Relaxed structures from a DFT study of the etch step (*CH2)2(*O)SiF + H2O(g) → (*CH2)2SiF(OH) + *OH (H2O breaking the Si-O back bond; CH2 in place of two of the site's O neighbours) on α-cristobalite SiO2(101) with 4.9 single silanols per nm²

They can include metastable forms, forms that only their symmetry keeps from distorting, and reference structures, such as a clean host or a free molecule. Many lattices were held, and may come from another functional. Learned potentials proposed many of the starting structures, and made any amorphous part.

A slab (2 C, 1 F, 21 H, 62 O and 32 Si atoms), relaxed in r2SCAN+rVV10 with the first 40 atoms held:
118
Lattice="12.8567 0 0 -2.0524 12.6918 0 0 0 25" pbc="T T F"
H 7.08 2.814 6
H 3.353 5.987 6
H -0.375 9.16 6
H 8.755 12.333 6
H 1.73 0.184 6.474
H 10.859 3.357 6.474
H 7.132 6.53 6.474
H 3.405 9.703 6.474
O 5.86 1.102 7.332
O 2.133 4.275 7.332
O 11.262 7.448 7.332
O 7.535 10.621 7.332
Si 6.589 2.542 7.355
Si 2.862 5.715 7.355
Si -0.866 8.888 7.355
Si 8.264 12.061 7.355
Si 2.254 0.295 7.843
O 9.267 0.518 7.774
Si 11.383 3.467 7.843
O 5.539 3.691 7.774
Si 7.656 6.64 7.843
O 1.812 6.864 7.774
Si 3.929 9.813 7.843
O 10.941 10.037 7.774
O 0 2.816 7.898
O 9.129 5.989 7.898
O 5.402 9.162 7.898
O 1.675 12.335 7.898
Si 5.232 0.017 8.345
O 2.383 1.84 8.29
Si 1.505 3.19 8.345
O 11.512 5.013 8.29
Si 10.634 6.363 8.345
O 7.785 8.186 8.29
Si 6.907 9.536 8.345
O 4.058 11.358 8.29
O 7.806 2.577 8.414
O 4.078 5.75 8.414
O 0.351 8.923 8.414
O 9.481 12.096 8.414
Si 5.38 4.897 8.849
Si 1.649 8.064 8.849
Si 10.783 11.241 8.846
Si 9.097 1.709 8.87
O 10.405 2.662 8.874
O 6.682 5.851 8.863
O 2.951 9.023 8.864
O -0.771 12.195 8.864
O 1.566 3.938 9.771
O 10.624 7.016 9.822
O 7.01 10.151 9.82
O 5.232 0.615 9.851
O 1.436 7.482 10.339
O 10.609 10.669 10.344
O 8.841 1.091 10.369
O 5.203 4.338 10.353
H 5.58 12.048 10.681
O 0.248 2.218 11.134
Si 0.885 3.699 11.203
Si 6.244 10.025 11.232
Si 4.586 0.556 11.346
O 9.193 5.401 11.304
Si 9.968 6.823 11.285
O 5.329 8.694 11.284
O 5.319 11.367 11.319
O 3.496 1.774 11.522
O -0.208 4.843 11.524
O 1.77 11.815 11.484
O 8.972 8.052 11.619
O 11.016 0.847 11.819
Si 9.471 1.322 11.884
Si 5.669 4.633 11.878
Si 1.922 7.694 11.868
Si 11.083 10.916 11.87
H 6.564 1.585 11.98
O 3.393 7.081 12.092
O -0.323 10.255 12.146
Si 12.521 1.186 12.235
O 9.469 2.916 12.175
O 7.119 3.991 12.163
O 5.794 6.211 12.194
O 2.043 9.268 12.229
O -1.57 12.486 12.207
O 2.006 3.798 12.361
Si 8.685 4.312 12.4
O 11.156 6.851 12.383
Si 4.914 7.556 12.373
O 7.367 9.976 12.394
Si 1.219 10.639 12.434
C 5.891 0.951 12.573
Si 3.307 2.9 12.687
Si -0.41 5.939 12.713
O 4.591 3.877 12.825
O 0.877 6.917 12.829
Si 8.737 9.179 12.77
O 9.978 10.223 12.819
H 7.288 12.055 13.232
C 8.783 0.305 13.278
H 5.477 1.66 13.298
Si 4.955 12.636 13.642
O -0.225 1.884 13.709
O 8.895 4.872 13.903
O 5.193 8.129 13.862
O 4.585 11.04 13.894
H 5.083 9.087 13.988
O 1.482 11.185 13.962
H 0.653 1.839 14.116
O 2.923 2.205 14.114
O -0.752 5.17 14.105
H 9.177 0.831 14.163
H -0.447 4.259 14.194
H 9.797 5.062 14.193
H 3.655 10.932 14.15
O 8.62 8.549 14.25
H 7.823 8.049 14.454
H 3.561 1.647 14.566
H 1.032 10.723 14.675
F 6.731 0.595 15.098

A slab (2 C, 1 F, 21 H, 62 O and 32 Si atoms), relaxed in r2SCAN+rVV10 with the first 40 atoms held:
118
Lattice="12.8567 0 0 -2.0524 12.6918 0 0 0 25" pbc="T T F"
H 7.08 2.814 6
H 3.353 5.987 6
H -0.375 9.16 6
H 8.755 12.333 6
H 1.73 0.184 6.474
H 10.859 3.357 6.474
H 7.132 6.53 6.474
H 3.405 9.703 6.474
O 5.86 1.102 7.332
O 2.133 4.275 7.332
O 11.262 7.448 7.332
O 7.535 10.621 7.332
Si 6.589 2.542 7.355
Si 2.862 5.715 7.355
Si -0.866 8.888 7.355
Si 8.264 12.061 7.355
Si 2.254 0.294 7.843
O 9.266 0.518 7.774
Si 11.383 3.467 7.843
O 5.539 3.691 7.774
Si 7.656 6.64 7.843
O 1.812 6.864 7.774
Si 3.929 9.813 7.843
O 10.942 10.037 7.774
O 0 2.816 7.898
O 9.129 5.989 7.898
O 5.402 9.162 7.898
O 1.675 12.335 7.898
Si 5.232 0.017 8.345
O 2.383 1.84 8.29
Si 1.505 3.19 8.345
O 11.512 5.013 8.29
Si 10.634 6.363 8.345
O 7.785 8.186 8.29
Si 6.907 9.536 8.345
O 4.058 11.358 8.29
O 7.806 2.577 8.414
O 4.078 5.75 8.414
O 0.351 8.923 8.414
O 9.48 12.096 8.414
Si 1.649 8.065 8.847
Si 9.102 1.71 8.881
O 10.409 2.667 8.869
Si 5.381 4.895 8.854
O 6.685 5.846 8.864
O 2.955 9.019 8.87
Si 10.783 11.24 8.85
O -0.772 12.196 8.871
O 5.083 0.702 9.783
O 1.596 3.892 9.797
O 10.713 7.037 9.806
O 6.931 10.176 9.827
O 1.433 7.474 10.336
O 8.915 1.16 10.408
O 5.221 4.347 10.373
O 10.611 10.663 10.353
O 0.375 2.114 11.206
O 9.321 5.334 11.194
O 5.752 8.266 11.193
Si 4.631 0.489 11.323
Si 0.994 3.601 11.255
Si 10.087 6.758 11.256
Si 6.334 9.782 11.271
H 6.874 0.324 11.449
O 1.938 11.693 11.472
O -0.12 4.716 11.611
O 9.06 7.94 11.624
O 5.148 10.806 11.645
O 3.486 1.576 11.728
O 11.084 0.79 11.847
Si 2.005 7.625 11.841
Si 9.564 1.348 11.908
Si 5.761 4.493 11.896
O 3.493 7.012 11.94
Si -1.701 10.835 11.867
H 6.399 1.896 11.968
O -0.226 10.191 12.048
C 6.202 0.836 12.149
O 7.261 3.914 12.057
O 9.659 2.939 12.247
Si 12.591 1.097 12.289
Si 8.804 4.3 12.333
Si 5.012 7.386 12.337
O 2.125 9.174 12.279
O -1.522 12.385 12.288
O 2.146 3.72 12.388
O 5.833 6.003 12.432
O 11.265 6.772 12.366
O 7.515 9.907 12.381
Si 1.307 10.556 12.415
H 4.845 10.783 12.573
Si -0.307 5.865 12.739
Si 3.398 2.785 12.804
O 4.773 3.628 12.84
O 1.004 6.813 12.826
Si 8.842 9.063 12.768
O 10.112 10.071 12.844
H 7.091 12.088 13.246
C 8.823 0.441 13.357
Si 7.01 0.407 13.709
O -0.182 1.787 13.77
O 8.986 5.011 13.793
O 5 8.178 13.753
O 1.503 11.132 13.942
H 9.887 4.978 14.15
H 9.394 0.835 14.21
H 0.663 1.685 14.227
O -0.687 5.171 14.165
H 5.845 8.359 14.181
O 8.561 8.358 14.205
O 4.534 11.591 14.228
O 3.038 2.232 14.294
H -0.328 4.29 14.324
H 8.734 7.41 14.264
H 3.584 11.426 14.344
H 1.124 10.607 14.653
H 3.77 1.941 14.846
F 6.6 1.448 14.859
